Calculated properties

Crystal & Symmetry & Method & E$_f$ [eV/atom] \\
\hline
Cd1 In1 O6 Sn2 & R3 & r²SCAN & -1.60 \\
Ti8Ga4N & P4/mbm & r²SCAN & -0.69 \\
B1 Ga2 Li3 S4 Te2 & I$\bar{4}$2d & r²SCAN & -0.88 \\
Ho2 Li1 Pt3 & C2/m & r²SCAN & -1.18 \\